DFT results

Q: What does DFT-PBEsol give for the (11-20) surface of V4AgGaC2 in P-6m2 (7.2 Å film)?
A: The surface energy per unit area is 2.94 J/m².

Task: estimate the DFT-HSE06 result for the (10-10) facet of Hf₆VAs₂ in #189 (6.4 Å film) (remark: doubtful: it includes the strain energy of another functional's geometry).
Answer: surface energy per unit area 1.60 J/m²